First-principles data

compound  space group  case  method  lattice constant a [angstrom]  average distance from the dopant site to its 6 nearest neighbors [angstrom]  lattice volume change on a per-atom basis [%]
rock-salt BaO  No. 225  cerium atom occupying a barium lattice site, with 25% cerium  DFT (PBEsol)  5.412  2.709  -4.163